DFT results

Within r²SCAN, intermetallic Hf8NiCo3 in P4/mmm, tetragonal (remark: doubtful: two programs disagree under PBEsol) is found to have a net magnetic moment μ of 0.30 μB per atom. Within r2SCAN+rVV10, H3Nb2Se6Ta in Cc, monoclinic (remark: doubtful: it includes the strain energy of another functional's geometry) is found to have an E_f of -0.87 eV atom⁻¹. lutetium gallium fluoride (LuGaF6) in R-3, rhombohedral was studied in SevenNet-l3i5 (machine-learned potential), where its shear modulus (VRH average) equals 25.93 GPa, its E_VRH equals 53.80 GPa, its elastic modulus C11 equals 51.94 GPa, its elastic modulus C12 equals -17.78 GPa, its elastic modulus C13 equals 14.82 GPa and its elastic modulus C33 equals 68.33 GPa. hafnium platinum germanide (Hf2PtGe) in P21/m, monoclinic (+0.5% biaxial strain in the (001) plane) was studied in r²SCAN, where its electronic DOS in a window of about ±0.2 eV centered on the Fermi energy equals 0.557 states/eV per atom, its strain-induced change in total energy equals 0.738 meV per atom and its average of the two in-plane principal stresses (tension taken as positive) equals 1.168 GPa.